Computed values

Task: estimate the DFT-r2SCAN result for Zn₂PdRu (P4/mmm, #123).
Answer: product of resistivity and electron mean free path in the ab plane 7.758 10⁻¹⁶ Ω m² and ρλ product along [001] 8.022 10⁻¹⁶ Ω m²